| compound | case | theory | remark | substitution energy of Cl for Rh (Cl referenced to gas-phase HCl minus ½ H₂, Rh to solid Rh) [eV] | segregation energy relative to the equivalent site 5.2 Å below the surface (negative if this site is favored) [eV] |
|---|---|---|---|---|---|
| single chlorine atom substituted into the rhodium lattice 1.2 Å beneath the (110) face | optimized geometry has Cl off its nominal site | RPBE on rescaled rev-vdW-DF2 geometries | the same calculation in rev-vdW-DF2 missed its lab check on pure metals | 0.30 | -3.53 |